DFT results

LiY2OsO6 (P21/c); SevenNet-0 (machine-learned potential); isotropic shear modulus μ (Hill approximation): 42.41 GPa; aggregate Young's modulus Y (VRH): 112.0 GPa; polycrystalline Poisson's ratio ν (Hill average): 0.321; longitudinal sound velocity vl (polycrystalline): 4.915 km/s; isotropic aggregate VS: 2.524 km/s; Debye temperature from elastic constants: 370.2 K